{"formula": "MnReI2Cl4", "sg": "C2, #5", "xc": "r²SCAN+U", "ΔHf [eV per atom]": -0.88}
{"formula": "Ra2AgO3", "sg": "Immm, #71", "xc": "HSE06", "ΔHf [eV per atom]": -1.64}
{"formula": "Cs2ZnBrCl3", "sg": "Pnma, #62", "xc": "HSEsol", "ΔHf [eV per atom]": -1.81}
{"formula": "Cs6AuSbTe", "sg": "P-6, #174", "xc": "r²SCAN+rVV10", "ΔHf [eV per atom]": -0.72}